Simulation summary

- Pb3ZnS3Se (R3m): PET-OMAD-S (machine-learned potential) formation energy -0.5 eV/atom
- P2S7 (#2): HSE06+D3(BJ) computed band gap 2.8 eV
- Mn3FePd4 (#10), (001) biaxial strain, ε_∥ = +1%, ε_⊥ = 0: vdW-DF2 density of states within about 0.2 eV of the Fermi level 0.680 states/eV per atom, spin polarisation near the Fermi level -55.84 %, largest spin moment on one atom 3.760 μB
- Bi2WO6 (#12), -4.5% strain along the [010] axis, no transverse cell relaxation: r²SCAN (remark: doubtful) hole mass (harmonic mean over directions) 2.510 m_e, energy relative to the unstrained cell 34.67 meV/atom
- Ca2BiNbO6 (C2/m), -3% uniaxial strain along [010], other dimensions held: GLLB-SC (remark: doubtful) mean electron effective mass 0.63 m_e
- RuCuAl4 (#12): MS-B86bl (remark: doubtful: it includes the strain energy of another functional's geometry) formation energy -0.4 eV/atom
- ZrOsCoGa (#216): r²SCAN computed band gap 0.0 eV
- Ti5S2Se4Te4 (P3m1): HSE06 (remark: doubtful: it includes the strain energy of another functional's geometry) formation energy -1.1 eV/atom
- CsCl-type PuSe: WC net magnetic moment 3.0 μB/atom
- BaFe4O7 (P63/m), +0.75% uniaxial strain along [1-100]: rigid-ion Morse (force field) (remark: not the ground state) energy relative to the unstrained cell 0.311 meV/atom, uniaxial stress, positive in tension 1.046 GPa
- Co2Ni2Cu3 (#44), pressurized to 4 GPa: GGA-PBEsol longest distance from Ni to its first shell of neighbours 2.488 Å, change in volume -1.864 %
- MgCdGe2As4 (#5), C2 ordering: optB88-vdW (remark: doubtful: it includes the strain energy of another functional's geometry) energy relative to the I-4 order 0.167 meV/atom